Simulation summary

Formula  Space group  Theory  Remark  Result
V₄Ni₂Pt₃  Immm  DFT-r2SCAN  -  average volume per atom 13.3 A^3/atom
Zr₃₆ReAl₁₇C₁₈  P6̄m2  DFT-r2SCAN  the magnetic order is undecided  maximum atomic magnetic moment μ_max 0.14 Bohr magnetons; magnetic polarization J 0.01 T; absolute value of the spin polarization at EF 2 %